Q: What does HSEsol give for FeCl3 (space group P1)?
A: The theoretical widest gap near the Fermi level is 3.211 eV, the theoretical gap between filled and empty levels is 3.211 eV and the largest spin moment on one atom is 3.940 μB.
Experiment gives FeCl3 (R-3) an ordered moment of 4.3 μB (for Fe, 4.2 K).

Q: What does DD-r²SCANH give for ZrFe2O5 (space group Cmcm)?
A: The theoretical widest gap near the Fermi level is 2.882 eV, the theoretical gap between filled and empty levels is 2.882 eV and the largest spin moment on one atom is 4.064 μB.